Computed values

Ga8Zn3Ca3 [Immm] was studied in r2SCAN, where its R at λ = 450 nm equals 65 %, its R at λ = 550 nm equals 64 %, its R at λ = 633 nm equals 62 % and its R at λ = 650 nm equals 61 %.
Within r2SCAN, GaPtRhTi [I-4m2] is found to have a R at λ = 450 nm of 53 %, a R at λ = 550 nm of 54 %, a R at λ = 633 nm of 52 % and a R at λ = 650 nm of 51 %.
Within r2SCAN, YCa [R-3m] is found to have a R at λ = 450 nm of 54 %, a R at λ = 550 nm of 59 %, a R at λ = 633 nm of 63 % and a R at λ = 650 nm of 63 %.
Ba2Au4In2Ga [I4/mmm] was studied in r2SCAN, where its R at λ = 450 nm equals 50 %, its R at λ = 550 nm equals 54 %, its R at λ = 633 nm equals 63 % and its R at λ = 650 nm equals 65 %.
PdCa2Sb2 [C2/m] was studied in r2SCAN+rVV10, where its R at λ = 450 nm equals 43 %, its R at λ = 550 nm equals 38 %, its R at λ = 633 nm equals 39 % and its R at λ = 650 nm equals 39 %.
In5NiSr [P4/mmm] was studied in r2SCAN, where its R at λ = 450 nm equals 70 %, its R at λ = 550 nm equals 71 %, its R at λ = 633 nm equals 70 % and its R at λ = 650 nm equals 69 %.
Within r2SCAN, SnIr2Ca2 [C2/c] is found to have a R at λ = 450 nm of 45 %, a R at λ = 550 nm of 45 %, a R at λ = 633 nm of 42 % and a R at λ = 650 nm of 42 %.
Within r2SCAN, Au6Pd5Mg [Cmmm] is found to have a R at λ = 450 nm of 51 %, a R at λ = 550 nm of 55 %, a R at λ = 633 nm of 60 % and a R at λ = 650 nm of 61 %.
Pt4ScLa2Si3 [P-4m2] was studied in r2SCAN, where its R at λ = 450 nm equals 42 %, its R at λ = 550 nm equals 39 %, its R at λ = 633 nm equals 42 % and its R at λ = 650 nm equals 42 %.
Within r2SCAN, Cu4Y3Si2 [P-62m] is found to have a R at λ = 450 nm of 49 %, a R at λ = 550 nm of 46 %, a R at λ = 633 nm of 45 % and a R at λ = 650 nm of 46 %.
Sn2NiSc [Cmcm] was studied in r2SCAN, where its R at λ = 450 nm equals 53 %, its R at λ = 550 nm equals 51 %, its R at λ = 633 nm equals 52 % and its R at λ = 650 nm equals 52 %.
Within r2SCAN, IrTi3O [Cmcm] is found to have a R at λ = 450 nm of 48 %, a R at λ = 550 nm of 52 %, a R at λ = 633 nm of 54 % and a R at λ = 650 nm of 54 %.
Within r2SCAN, Zn3Pt2Ca [Cmcm] is found to have a R at λ = 450 nm of 46 %, a R at λ = 550 nm of 55 %, a R at λ = 633 nm of 58 % and a R at λ = 650 nm of 59 %.
Ir2MnW [P4/mmm] was studied in r2SCAN, where its R at λ = 450 nm equals 63 %, its R at λ = 550 nm equals 63 %, its R at λ = 633 nm equals 61 % and its R at λ = 650 nm equals 61 %.
Al2Pd3Zr3 [P63/mcm] was studied in r2SCAN, where its R at λ = 450 nm equals 53 %, its R at λ = 550 nm equals 57 %, its R at λ = 633 nm equals 57 % and its R at λ = 650 nm equals 56 %.
In2TeSe [I41/amd] was studied in r2SCAN+rVV10, where its R at λ = 450 nm equals 50 %, its R at λ = 550 nm equals 32 %, its R at λ = 633 nm equals 17 % and its R at λ = 650 nm equals 14 %.
Ba2Zn5Ge3 [Ibam] was studied in r2SCAN, where its R at λ = 450 nm equals 54 %, its R at λ = 550 nm equals 52 %, its R at λ = 633 nm equals 49 % and its R at λ = 650 nm equals 48 %.
IrMo3Nb4 [Pmmm] was studied in r2SCAN, where its R at λ = 450 nm equals 56 %, its R at λ = 550 nm equals 64 %, its R at λ = 633 nm equals 68 % and its R at λ = 650 nm equals 69 %.
Ga8Au2Pd3 [Cmmm] was studied in r2SCAN, where its R at λ = 450 nm equals 66 %, its R at λ = 550 nm equals 64 %, its R at λ = 633 nm equals 64 % and its R at λ = 650 nm equals 65 %.
AlPd2Mg [Fm-3m] was studied in r2SCAN, where its R at λ = 450 nm equals 31 %, its R at λ = 550 nm equals 60 %, its R at λ = 633 nm equals 80 % and its R at λ = 650 nm equals 83 %.
In4Au2Sr3 [C2/m] was studied in r2SCAN, where its R at λ = 450 nm equals 52 %, its R at λ = 550 nm equals 62 %, its R at λ = 633 nm equals 61 % and its R at λ = 650 nm equals 61 %.
Pt2CeBaAs2 [P-3m1] was studied in r2SCAN, where its R at λ = 450 nm equals 34 %, its R at λ = 550 nm equals 40 %, its R at λ = 633 nm equals 42 % and its R at λ = 650 nm equals 42 %.
GaAu2Cu5 [I4/mmm] was studied in r2SCAN, where its R at λ = 450 nm equals 51 %, its R at λ = 550 nm equals 68 %, its R at λ = 633 nm equals 83 % and its R at λ = 650 nm equals 85 %.
Within r2SCAN, Au4Sr [I4/mmm] is found to have a R at λ = 450 nm of 53 %, a R at λ = 550 nm of 63 %, a R at λ = 633 nm of 52 % and a R at λ = 650 nm of 51 %.
Within r2SCAN, YCa2 [P-3m1] is found to have a R at λ = 450 nm of 53 %, a R at λ = 550 nm of 59 %, a R at λ = 633 nm of 60 % and a R at λ = 650 nm of 61 %.
Within r2SCAN, AgZr3 [Pm-3n] is found to have a R at λ = 450 nm of 60 %, a R at λ = 550 nm of 68 %, a R at λ = 633 nm of 69 % and a R at λ = 650 nm of 70 %.
Within r2SCAN+rVV10, BiLa3NSe [P21/m] is found to have a R at λ = 450 nm of 31 %, a R at λ = 550 nm of 30 %, a R at λ = 633 nm of 30 % and a R at λ = 650 nm of 30 %.
Cu3PdSr2Sb4 [P-4m2] was studied in r2SCAN, where its R at λ = 450 nm equals 43 %, its R at λ = 550 nm equals 36 %, its R at λ = 633 nm equals 38 % and its R at λ = 650 nm equals 40 %.
RhNiBaP2 [I-4m2] was studied in r2SCAN, where its R at λ = 450 nm equals 35 %, its R at λ = 550 nm equals 31 %, its R at λ = 633 nm equals 36 % and its R at λ = 650 nm equals 39 %.
GaYb [Pm-3m] was studied in r2SCAN, where its R at λ = 450 nm equals 60 %, its R at λ = 550 nm equals 53 %, its R at λ = 633 nm equals 49 % and its R at λ = 650 nm equals 49 %.
Within r2SCAN, NiTiP2 [P4/nmm] is found to have a R at λ = 450 nm of 58 %, a R at λ = 550 nm of 59 %, a R at λ = 633 nm of 59 % and a R at λ = 650 nm of 59 %.
Co4CaSi6 [I-42m] was studied in r2SCAN, where its R at λ = 450 nm equals 49 %, its R at λ = 550 nm equals 47 %, its R at λ = 633 nm equals 46 % and its R at λ = 650 nm equals 46 %.